DFT results

compound; symmetry; case; method; remark; surface formation energy [J m-2]
Ag-Cu-Ni-Sn compound AgCuNiSn; Ama2; (010) face, thickness t = 4.5 Å; vdW-DF-cx; doubtful: it includes the strain energy of another functional's geometry; 1.12
FePt4Pd; P4/mmm; (110) surface, 7.7 Å film; HISS; doubtful: it includes the strain energy of another functional's geometry; 1.91
Ti5V3C2N2; Cm; (010) surface, 6.8 Å film; r2SCAN+rVV10; -; 2.71
vanadium palladium nickel germanide VPd₂NiGe₂; P2₁/m; (100) face, thickness t = 18.6 Å; r2SCAN; -; 0.98
W-Al compound W₂Al₅; P4/mbm; (100) face, thickness t = 13.7 Å; vdW-DF-cx; doubtful: it includes the strain energy of another functional's geometry; 2.48
V3Cr; Immm; (010) surface, 4.1 Å film; TM; doubtful: it includes the strain energy of another functional's geometry; 3.17
Pt-Ni-Ga compound Pt₂Ni₅Ga₂; C2/m; (100) face, thickness t = 10.5 Å; HSE12s; doubtful: it includes the strain energy of another functional's geometry; 2.01
Ti-Mn-Pt-Al compound TiMnPtAl; F-43m; (110) face, thickness t = 4.2 Å; MACE-MPA-0 (machine-learned potential); -; 1.71
Pt2NiZn; I4/mmm; (100) surface, 7.8 Å film; HSE06; doubtful: it includes the strain energy of another functional's geometry; 1.85
Heusler ScPd₂In; -; (110) face, thickness t = 6.9 Å; r2SCAN; -; 1.26
NaO (sodium peroxide); Immm; (100) face, thickness t = 12.5 Å; HSE06; -; 0.65
PbSO3; P21/m; (010) surface, 5.3 Å film; revTPSS; doubtful: it includes the strain energy of another functional's geometry; 0.26
hafnium molybdenum germanide HfMoGe; Pnma; (001) face, thickness t = 12.4 Å; r2SCAN+D3(BJ); -; 2.66
Zr4Ta2C5; C2/m; (010) surface, 9.7 Å film; BLYP; doubtful: it includes the strain energy of another functional's geometry; 3.14
lithium tin sulfide LiSnS₂; R-3m; (10-10) face, thickness t = 8.7 Å; PET-MAD-S 1.6 (machine-learned potential); -; 0.28
HfNb2Si2; P4/mbm; (100) surface, 3.4 Å film; HSE06; doubtful: it includes the strain energy of another functional's geometry; 2.93
NaPoSe2; I41/amd; (101) surface, 10.7 Å film; HSE06; doubtful: it includes the strain energy of another functional's geometry; 0.18
U4ReOsAl6; P-3m1; (10-10) surface, 9.0 Å film; SevenNet-l3i5 (machine-learned potential); -; 1.19
HfGeSe; P4/nmm; (100) face, thickness t = 7.4 Å; r2SCAN+D3(BJ)-ATM; doubtful: it includes the strain energy of another functional's geometry; 1.43
lanthanum silver antimonide LaAg₃Sb₂; P-3m1; (10-10) face, thickness t = 16.0 Å; PBEsol; -; 0.91
LaTaN₂O; Pbcm; (010) face, thickness t = 8.4 Å; vdW-DF; doubtful: it includes the strain energy of another functional's geometry; 1.43
Ba-Ca-Pb compound BaCaPb; P4/nmm; (001) face, thickness t = 8.4 Å; MACE-MPA-0+D3(BJ) (machine-learned potential); -; 0.36
Y-Sc-Au compound Y₂ScAu; Imm2; (100) face, thickness t = 7.1 Å; PBEsol; -; 1.24
Ag-Al compound Ag₇Al₃; P-1; (100) face, thickness t = 7.8 Å; PBEsol; -; 1.23